| crystal | space group | system | method | remark | result |
|---|---|---|---|---|---|
| Pt2CsP2 | I4/mmm, #139 | - | r²SCAN, for the best-conducting or the mean polarisation | - | energy of the lowest plasmon for the best-conducting or the mean polarisation 1.96 eV |
| YAu8 | I4/mmm | - | r²SCAN, for the best-conducting or the mean polarisation | - | energy of the lowest plasmon for the best-conducting or the mean polarisation 10.83 eV |
| Mg5Hg4Sb | P4/mmm | wavelength: 633, thickness: 10 | PBEsol, for the best-conducting or the mean polarisation | - | energy of the lowest plasmon for the best-conducting or the mean polarisation 9.89 eV |
| VTiSiC | P-3m1, #164 | - | r²SCAN, for the best-conducting or the mean polarisation | - | energy of the lowest plasmon for the best-conducting or the mean polarisation 21.16 eV |
| In3Ca | Pm-3m, #221 | - | r²SCAN, for the best-conducting or the mean polarisation | - | energy of the lowest plasmon for the best-conducting or the mean polarisation 11.55 eV |
| AuRbC4 | P6/mmm, #191 | wavelength: 1064, thickness: 10 | PBE, for the best-conducting or the mean polarisation | - | energy of the lowest plasmon for the best-conducting or the mean polarisation 1.44 eV; photon energy at which transitions between bands give an ε2 of 1 for the best-conducting or the mean polarisation 1.77 eV |
| PbPdLu | P-62m, #189 | - | r²SCAN, for the best-conducting or the mean polarisation | - | energy of the lowest plasmon for the best-conducting or the mean polarisation 13.48 eV |
| Nb3AgS6 | P-62m, #189 | - | r²SCAN, for the best-conducting or the mean polarisation | - | energy of the lowest plasmon for the best-conducting or the mean polarisation 0.91 eV |
| PtPdSr6 | R-3, #148 | - | r²SCAN, for the best-conducting or the mean polarisation | - | energy of the lowest plasmon for the best-conducting or the mean polarisation 5.22 eV |
| PtMoCa | F-43m, #216 | wavelength: 633, thickness: 10 | PBE, for the best-conducting or the mean polarisation | - | energy of the lowest plasmon for the best-conducting or the mean polarisation 3.57 eV |
| Ag2SbTe3 | P-3m1, #164 | - | r²SCAN+rVV10, for the best-conducting or the mean polarisation | above a zero of ε1 at 0.88 eV that is too damped to count | energy of the lowest plasmon for the best-conducting or the mean polarisation 15.45 eV |
| ZnLi3 | Fm-3m, #225 | - | r²SCAN, for the best-conducting or the mean polarisation | - | energy of the lowest plasmon for the best-conducting or the mean polarisation 10.14 eV |
| Sn8Cu5Mg5Sc3 | R3m, #160 | - | r²SCAN, for the best-conducting or the mean polarisation | above a zero of ε1 at 1.61 eV that is too damped to count | energy of the lowest plasmon for the best-conducting or the mean polarisation 13.59 eV |
| RaAc2Te3S3 | P21/m | - | r²SCAN+rVV10, for the best-conducting or the mean polarisation | - | energy of the lowest plasmon for the best-conducting or the mean polarisation 2.67 eV |
| KIn2C4 | P6/mmm | - | r²SCAN+rVV10, for the best-conducting or the mean polarisation | above a zero of ε1 at 0.98 eV that is too damped to count | energy of the lowest plasmon for the best-conducting or the mean polarisation 7.80 eV |
| Au2Ba | P6/mmm, #191 | - | r²SCAN, for the best-conducting or the mean polarisation | - | energy of the lowest plasmon for the best-conducting or the mean polarisation 7.20 eV |
| ThYSb2Te2 | P4mm, #99 | - | r²SCAN+rVV10, for the best-conducting or the mean polarisation | - | energy of the lowest plasmon for the best-conducting or the mean polarisation 15.72 eV |
| Cu4Zr3Si4 | Immm, #71 | - | r²SCAN, for the best-conducting or the mean polarisation | - | energy of the lowest plasmon for the best-conducting or the mean polarisation 17.78 eV |
| ZnPtYCa | F-43m, #216 | wavelength: 633, thickness: 10 | PBEsol, for the best-conducting or the mean polarisation | - | energy of the lowest plasmon for the best-conducting or the mean polarisation 11.54 eV |
| RbNaAu | Pnma | - | r²SCAN, for the best-conducting or the mean polarisation | - | energy of the lowest plasmon for the best-conducting or the mean polarisation 2.83 eV |
| Hg4Sr | Imma, #74 | - | r²SCAN, for the best-conducting or the mean polarisation | - | energy of the lowest plasmon for the best-conducting or the mean polarisation 6.55 eV |
| Li2Mg2In | R-3m | wavelength: 250, thickness: 10 | PBE, for the best-conducting or the mean polarisation | - | energy of the lowest plasmon for the best-conducting or the mean polarisation 10.45 eV |
| Cd6Mg11Sr2 | R-3m, #166 | - | r²SCAN, for the best-conducting or the mean polarisation | - | energy of the lowest plasmon for the best-conducting or the mean polarisation 9.74 eV |
| HgCaLi | P-6m2, #187 | wavelength: 633, thickness: 10 | PBEsol, for the best-conducting or the mean polarisation | - | energy of the lowest plasmon for the best-conducting or the mean polarisation 3.36 eV |